First-principles data

Within r²SCAN + spin-orbit coupling, C5H7CdCl2N3O3 (P-1) is found to have a valence spin splitting of 0.00 meV, a valence spin splitting coefficient α of 0.00 eV Å, a conduction spin splitting of 0.00 meV and a conduction spin splitting coefficient α of 0.00 eV Å.